First-principles data

Within PET-OMat-S (machine-learned potential), Mg2Pt5AsP (P4mm) (remark: doubtful: the cell and its end members may not have kept one structure) is found to have a ΔH_mix relative to Mg2Pt5P2 (P4/mmm) and Mg2Pt5As2 (P4/mmm) of 3.66 meV per atom.